1. FLaS (P6₃/mmc): r²SCAN E_form -3.35 eV atom⁻¹
2. CdP₂S₂Ta₃ (P6̄2m): r²SCAN shear modulus 42 GPa, Young modulus 110 GPa
3. Ge₂₄K₂Li₄P₂₄Sr (P4/m): r²SCAN+rVV10 shear modulus 22 GPa, Young modulus 53 GPa
4. Cl₉Cu₂H₄Li₂Mg₂P (P1): HSE computed smallest direct gap 4.30 eV
5. F₂In₂O₄Si (Pnma): an optimally tuned hybrid with spin-orbit coupling computed band gap 5.82 eV
6. I₆Li₂Pa (P3̄1c): r²SCAN+rVV10 shear modulus 10 GPa, Young modulus 24 GPa
7. NaPd₆Ta (P4/mmm): r²SCAN bulk modulus B 145 GPa
8. PtGa (P213), (100) surface: r²SCAN work function φ 4.62 eV
9. NbPtAl (F-43m): r²SCAN E_form -0.80 eV atom⁻¹
10. Ba₂CrS₄ (Pnma): r²SCAN shear modulus 17 GPa, Young modulus 44 GPa
11. Al10C3N6 (R3m): r²SCAN shear modulus 128 GPa, Young modulus 314 GPa
12. Cl₄Sn(102̄) surface (P2₁/c): r²SCAN+rVV10 surface energy per unit area 0.10 J/m²
13. Ga₂PSb (I4̄2d): the study of doping limits (r²SCAN+rVV10, against HSE06's band edges) E_F − E_V at the p-type doping limit -0.84 eV, n-type pinning energy below the CBM 0.12 eV
14. Hf3Ru2Pb2 (I4/mmm), (001) surface, slab: large: r²SCAN E_ad of H using r²SCAN 0.56 eV
15. Ba₃Cu₃NaP₃ (R3m): r²SCAN+rVV10 bulk modulus B 32 GPa
16. Na2ScIO6 (R-3), F on O's site: the study of a defect in HSE06 (on r²SCAN's structures) defect acceptor ionization energy E_A − E_V calculated with HSE06 2.75 eV, depth of the deepest CTL from the closest band edge (HSE06 hybrid functional) 1.54 eV, impurity donor depth below the bottom of the conduction band with the HSE06 hybrid functional 1.54 eV
17. FO₅SSb (P2₁/c): r²SCAN+rVV10 energy of the next band above the CBM at the same k-point, relative to the CBM 0.64 eV, minimum VB1–VB2 splitting over states near the VBM 0.00 eV, hole effective mass in the lightest direction 8.63 m₀, effective hole mass m_h* along the direction of largest mass 40.29 m₀, absolute VBM offset between spin channels 0.00 eV, VB1–VB2 splitting at the VBM 0.12 eV
18. Ti21Ge11 (Amm2): r²SCAN crystallographic density D_x 5.80 g/cm^3, signed distance to the hull of all other phases (positive above) 31 meV per atom, crystal binding energy relative to isolated atoms 5.07 eV atom⁻¹, electronic DOS g(E_F) 0.69 per eV per atom
19. Al₁₆Li₁₆S₂Se₃₇Zn₈ (P1): r²SCAN+rVV10 crystallographic density D_x 3.78 g/cm^3, signed distance to the hull of all other phases (positive above) 36 meV per atom
20. FeSiTi (Pnma): r²SCAN magnetization M 0.66 Bohr magnetons per atom
21. C₃Sc₄(332) surface (I4̄3d): r²SCAN+rVV10 (remark: may be polar) surface energy per unit area 2.31 J/m²
22. Pt3Cu2 (P3m1): r²SCAN crystallographic density D_x 16.91 g/cm^3, crystal binding energy relative to isolated atoms 5.10 eV atom⁻¹, electronic DOS g(E_F) 0.776 per eV per atom
23. CsNO₃(011̄5) surface (R3m): r²SCAN surface energy per unit area 0.12 J/m²
24. CdZn3O4 (P3m1): HSE electron Fermi-surface complexity factor calculated with the HSE06 hybrid functional 1, smallest principal electron effective mass (HSE06) 0.23 m₀, HSE06 conduction-band effective mass in the heavy-mass direction 0.25 m₀, HSE06 minimum direct CB1–CB2 splitting near the CBM 2.32 eV, assured electron complexity factor (HSE06) 1, assured electron density-of-states effective mass (HSE06) 0.24 m₀
25. Cd₂Cu₄Ga₄NaZn (P4/mbm): r²SCAN V/N 15.8 Å3/atom
26. Au₂Cl₆Te (C2/m): G₀W₀@r²SCAN (with r²SCAN's spin-orbit coupling added) computed smallest direct gap from G0W0 with spin-orbit coupling 3.25 eV, computed E_g,dir − E_g (G0W0+SOC) 0.08 eV
27. Mo5Os4Ir15 (P-3m1): r²SCAN E_form -0.29 eV atom⁻¹
28. Sm2BiSb (P63/mmc), (10-10) surface: r²SCAN surface energy per unit area 0.74 J/m²
29. BiGd₃O₆ (R3̄m): r²SCAN magnetization M 0.00 Bohr magnetons per atom
30. Mo₂O₁₄Ta₂W (P1): r²SCAN+rVV10 crystallographic density D_x 6.04 g/cm^3, signed distance to the hull of all other phases (positive above) 18 meV per atom, crystal binding energy relative to isolated atoms 6.56 eV atom⁻¹
31. Mg₂Pd₅Te (Pbam): r²SCAN magnetization M 0.00 Bohr magnetons per atom
32. BiCaN (Pbcm): r²SCAN+rVV10 crystallographic density D_x 6.94 g/cm^3, signed distance to the hull of all other phases (positive above) 2 meV per atom, crystal binding energy relative to isolated atoms 3.89 eV atom⁻¹, electronic DOS g(E_F) 0.10 per eV per atom